Q: What does r2SCAN meta-GGA give for the (100) facet of LaPd6Te2 in I4mm, No. 107 (slab thickness = 6.2 Å)?
A: The density of states within about 0.2 eV of the Fermi level is 0.537 states/eV per atom.

Q: What does DFT (PBEsol) give for a (010)-cut slab of Cd4ZnS5 (slab thickness ca. 10 Å, Miller indices {110} in the underlying cubic lattice, Te substitution at the outermost S positions)?
A: The mean distance to the nearest neighbour is 2.476 Å, the height between the outermost atoms is 9.283 Å and the distance from a replaced site to the nearest atom of the rest of the film is 2.711 Å.

Task: estimate the BLYP+D3 result for Na3LiN12 in C2/m, No. 12.
Answer: hole mass (harmonic mean over directions) 2.250 m_e

Task: estimate the PBEsol+DMFT result for the (001) facet of AgSnMnTe3 in P21/m, No. 11 (slab thickness = 9.3 Å).
Answer: calculated band gap 0.0 eV

Q: What does HSE06 hybrid DFT give for beta-cobalt pyrophosphate?
A: The formation energy is -2.1 eV per atom.

Task: estimate the HSE06+D3(BJ) result for an isolated sheet of In3Ga3STe5 in Cm, No. 8 (1 layer thick) (remark: doubtful).
Answer: electron affinity 3.7 eV

Task: estimate the vdW-DF3-opt2 result for VWSn in I4/mmm, No. 139.
Answer: density of states within about 0.4 eV of the Fermi level 0.849 states/eV per atom

Task: estimate the r2SCAN meta-GGA result for a neutral ruthenium monovacancy in VRu2Zn in Fm-3m, No. 225 (supercell of 32 atoms).
Answer: mean outward shift of the defect site's first shell of neighbours -0.069 Å and largest shift of a host atom 0.164 Å